First-principles data

When the (10-10) face of AlCo₄W (P-3m1, No. 164) (12.0 Å thick) is calculated with DFT-PBEsol, the density of states within about 0.2 eV of the Fermi energy is 1.333 states/eV per atom, the spin polarization near E_F is -14.94 % and the largest atomic spin magnetic moment is 1.285 μ_B. We ran PET-MAD-S 1.6 (machine-learned potential) on AlGa₆Mg (P4/mmm, No. 123) and found that its bulk modulus is 51 GPa. We ran hybrid DFT (HSE06) on the (001) face of Al₂Sc₃Zn₄ (C2/m, No. 12) (21.8 Å thick) and found that its density of states within about 0.2 eV of the Fermi energy is 0.429 states/eV per atom. When CoO₆Sr₂Tc (I4/m, No. 87) is calculated with hybrid DFT (HSE06) (remark: not the ground state; doubtful: it includes the strain energy of another functional's geometry), the formation enthalpy is -2.11 eV atom⁻¹. When AgCa₂ (P-62m, No. 189) is calculated with hybrid DFT (HSE06) (remark: doubtful: it includes the strain energy of another functional's geometry), the formation enthalpy is -0.20 eV atom⁻¹. When the (110) face of AuInSn (F-43m, No. 216) (9.3 Å thick) is calculated with hybrid DFT (HSE06) (remark: doubtful: it includes the strain energy of another functional's geometry), the surface energy is 0.52 J m⁻². We ran DFT (r2SCAN) on a neutral vacancy on the Se sublattice (site 2 of 3) in Cl₆ISe₆W (P-1, No. 2) (28-atom simulation cell) and found that its density of states within about 0.4 eV of the Fermi energy is 0.576 states/eV per atom. We ran hybrid DFT (HSE06) on L12 MnPd₃ (Pm-3m, No. 221) and found that its magnetic moment per atom is 1.30 Bohr magnetons per atom.